tantalum disilicide (TaSi2) (I4/mmm, no. 139), (001) face, film 12.2 angstroms in thickness
functional: r2SCAN meta-GGA
remark: doubtful: it includes the strain energy of another functional's geometry
E_surf: 1.98 J m⁻²

rhombohedral BiAlO3, (11-20) face, film 5.4 angstroms in thickness
functional: DFT (PBEsol)
E_surf: 0.76 J m⁻²

CoNiGeSi (Pmc21), (010) surface, 11.5 Å film
functional: DFT-LDA
E_surf: 2.55 J m⁻²

TiPdSi2 (Pmc21, no. 26), (010) face, film 9.5 angstroms in thickness
functional: WC
remark: doubtful: it includes the strain energy of another functional's geometry
E_surf: 1.63 J m⁻²

Cd3SSe2 (P-3m1, no. 164), (11-20) face, film 7.9 angstroms in thickness
functional: PET-MAD-S 1.6 (machine-learned potential)
E_surf: 0.57 J m⁻²

orthorhombic Ag3Sn, (100) face, film 9.6 angstroms in thickness
functional: PET-MAD-S 1.6 (machine-learned potential)
E_surf: 0.72 J m⁻²

YCN (C2/m, no. 12), (010) face, film 3.7 angstroms in thickness
functional: r2SCAN meta-GGA
E_surf: 0.93 J m⁻²

Ta2AsP (Imm2, no. 44), (010) face, film 6.8 angstroms in thickness
functional: DFT (PBE)
E_surf: 2.41 J m⁻²